Computed values

Sc₂AuZn (Fm-3m, #225) by DFT-r2SCAN => reflectivity at 450 nm 40 %, reflectivity at 550 nm 36 %, reflectivity at 633 nm 39 %, reflectivity at 650 nm 40 %
V₆RuGa (Pm-3, #200) by DFT-r2SCAN => reflectivity at 450 nm 59 %, reflectivity at 550 nm 62 %, reflectivity at 633 nm 66 %, reflectivity at 650 nm 67 %
ScHf₂AgN (P4/mmm, #123) by DFT-r2SCAN => reflectivity at 450 nm 50 %, reflectivity at 550 nm 46 %, reflectivity at 633 nm 48 %, reflectivity at 650 nm 48 %
NbS₃ (P2₁/m, #11) by r2SCAN+rVV10 => reflectivity at 450 nm 27 %, reflectivity at 550 nm 38 %, reflectivity at 633 nm 41 %, reflectivity at 650 nm 42 %
Sc₃GeN (P4/mbm, #127) by DFT-r2SCAN => reflectivity at 450 nm 37 %, reflectivity at 550 nm 35 %, reflectivity at 633 nm 36 %, reflectivity at 650 nm 38 %
Sc₈Ru₂Sn (Imm2, #44) by DFT-r2SCAN => reflectivity at 450 nm 50 %, reflectivity at 550 nm 49 %, reflectivity at 633 nm 49 %, reflectivity at 650 nm 49 %
Ca₃RhZn (Pmmn, #59) by DFT-r2SCAN => reflectivity at 450 nm 52 %, reflectivity at 550 nm 53 %, reflectivity at 633 nm 55 %, reflectivity at 650 nm 56 %
Sc₃TiNb₃N₈ (R-3m, #166) by DFT-r2SCAN => reflectivity at 450 nm 38 %, reflectivity at 550 nm 31 %, reflectivity at 633 nm 30 %, reflectivity at 650 nm 30 %
Ti₈C₃O₃N (R-3m, #166) by DFT-r2SCAN => reflectivity at 450 nm 46 %, reflectivity at 550 nm 56 %, reflectivity at 633 nm 58 %, reflectivity at 650 nm 59 %
Y₃Mg₃CuAuZn (P-6, #174) by DFT-r2SCAN => reflectivity at 450 nm 55 %, reflectivity at 550 nm 67 %, reflectivity at 633 nm 67 %, reflectivity at 650 nm 67 %
ThGeS (I4/mmm, #139) by DFT-r2SCAN => reflectivity at 450 nm 37 %, reflectivity at 550 nm 38 %, reflectivity at 633 nm 39 %, reflectivity at 650 nm 39 %
Sr2IrCuN (P4/mmm) by DFT-r2SCAN => reflectivity at 450 nm 48 %, reflectivity at 550 nm 50 %, reflectivity at 633 nm 54 %, reflectivity at 650 nm 54 %
Sc₂Pd₆Pt (Fmmm, #69) by DFT-r2SCAN => reflectivity at 450 nm 53 %, reflectivity at 550 nm 57 %, reflectivity at 633 nm 55 %, reflectivity at 650 nm 55 %
Y₂RhIr₃Ge₄ (P-4m2, #115) by DFT-r2SCAN => reflectivity at 450 nm 44 %, reflectivity at 550 nm 52 %, reflectivity at 633 nm 54 %, reflectivity at 650 nm 55 %
CrZn₁₂ (I4/mmm, #139) by DFT-r2SCAN => reflectivity at 450 nm 73 %, reflectivity at 550 nm 70 %, reflectivity at 633 nm 67 %, reflectivity at 650 nm 67 %
Y₂Al₂Ge (Cmcm, #63) by DFT-r2SCAN => reflectivity at 450 nm 46 %, reflectivity at 550 nm 47 %, reflectivity at 633 nm 45 %, reflectivity at 650 nm 44 %
V₄MnFe₃ (P4/mmm, #123) by DFT-r2SCAN => reflectivity at 450 nm 51 %, reflectivity at 550 nm 47 %, reflectivity at 633 nm 48 %, reflectivity at 650 nm 48 %
Co2FeSi (P4/mmm) by DFT-r2SCAN => reflectivity at 450 nm 55 %, reflectivity at 550 nm 55 %, reflectivity at 633 nm 50 %, reflectivity at 650 nm 49 %
Pt₃Sn (P6₃/mmc, #194) by DFT-r2SCAN => reflectivity at 450 nm 57 %, reflectivity at 550 nm 55 %, reflectivity at 633 nm 54 %, reflectivity at 650 nm 54 %
CaIn₅O₈ (F-43m, #216) by DFT-r2SCAN => reflectivity at 450 nm 6 %, reflectivity at 550 nm 3 %, reflectivity at 633 nm 6 %, reflectivity at 650 nm 8 %
Co₃GaGe₂ (P6/mmm, #191) by DFT-r2SCAN => reflectivity at 450 nm 43 %, reflectivity at 550 nm 49 %, reflectivity at 633 nm 53 %, reflectivity at 650 nm 54 %
Y₃Au₄Al₂ (C2/m, #12) by DFT-r2SCAN => reflectivity at 450 nm 46 %, reflectivity at 550 nm 56 %, reflectivity at 633 nm 60 %, reflectivity at 650 nm 60 %
La₅Bi₄S (Immm, #71) by r2SCAN+rVV10 => reflectivity at 450 nm 37 %, reflectivity at 550 nm 36 %, reflectivity at 633 nm 36 %, reflectivity at 650 nm 36 %
Mg₆IrGa₂ (P-62m, #189) by DFT-r2SCAN => reflectivity at 450 nm 62 %, reflectivity at 550 nm 69 %, reflectivity at 633 nm 70 %, reflectivity at 650 nm 70 %
pyrite-type RhSe₂ by DFT-r2SCAN => reflectivity at 450 nm 48 %, reflectivity at 550 nm 46 %, reflectivity at 633 nm 34 %, reflectivity at 650 nm 31 %
Sc₅As₄S (I4/m, #87) by DFT-r2SCAN => reflectivity at 450 nm 38 %, reflectivity at 550 nm 39 %, reflectivity at 633 nm 37 %, reflectivity at 650 nm 37 %
Ra₃GaN₃ (P6₃/m, #176) by r2SCAN+rVV10 => reflectivity at 450 nm 27 %, reflectivity at 550 nm 25 %, reflectivity at 633 nm 24 %, reflectivity at 650 nm 24 %
Nb₅AlAs₂ (I4/mcm, #140) by DFT-r2SCAN => reflectivity at 450 nm 53 %, reflectivity at 550 nm 55 %, reflectivity at 633 nm 57 %, reflectivity at 650 nm 58 %
Sr₂AgO₃ (Immm, #71) by DFT-r2SCAN => reflectivity at 450 nm 14 %, reflectivity at 550 nm 15 %, reflectivity at 633 nm 38 %, reflectivity at 650 nm 39 %
RuIrGa₂ (P4/mmm, #123) by DFT-r2SCAN => reflectivity at 450 nm 43 %, reflectivity at 550 nm 39 %, reflectivity at 633 nm 39 %, reflectivity at 650 nm 39 %
VCoB₂ (Pnma, #62) by DFT-r2SCAN => reflectivity at 450 nm 48 %, reflectivity at 550 nm 53 %, reflectivity at 633 nm 56 %, reflectivity at 650 nm 56 %
Pd₆GaSn₂ (P-62m, #189) by DFT-r2SCAN => reflectivity at 450 nm 55 %, reflectivity at 550 nm 58 %, reflectivity at 633 nm 51 %, reflectivity at 650 nm 50 %